Calculated properties

Th2Pd2In (110) in P4/mbm, Pd-terminated, with Th2Pd2 beneath by r²SCAN => E_vac − E_F 4.01 eV
Er2Ru3Ge5 (110) in Ibam, Er-terminated, with 2 Ge beneath by r²SCAN => E_vac − E_F 3.86 eV
HfVGe (101) in I4/mmm, terminated by half a layer of Hf, with V beneath by r²SCAN => E_vac − E_F 3.72 eV
La2InBi5 (010) in Cmmm, La-terminated, with 2 Bi beneath by r2SCAN+rVV10 => E_vac − E_F 3.65 eV
SrLaRh4 in F-43m, (111) surface, ending in half a plane of Rh over Sr by r²SCAN => E_vac − E_F 2.33 eV
Ti3TaN4 (100) in Pm-3m, Ti2N2-terminated, with TiTaN2 beneath by r²SCAN => E_vac − E_F 2.78 eV
Y8Si3AsTe4 (0001) in R-3m, terminated by half a layer of Te, with 4 Y beneath by r2SCAN+rVV10 => E_vac − E_F 4.74 eV
Fe5Pt in Cmmm, (110) surface, ending in half a plane of Fe over Fe and Fe by r²SCAN => E_vac − E_F 3.96 eV
Ba3LaPt2O9 in C2/c, (001) surface, ending in half a plane of BaO over O by r²SCAN => E_vac − E_F 4.35 eV
Nb5Si3 in I4/mcm, (101) surface, ending in Si over Nb by r²SCAN => E_vac − E_F 4.30 eV
CuIn (10-11) in P6/mmm, In-terminated, with CuIn beneath by r²SCAN => E_vac − E_F 4.16 eV
BaPd2SbP (101) in I4/mmm, terminated by half a layer of Pd, with Ba beneath by r²SCAN => E_vac − E_F 3.05 eV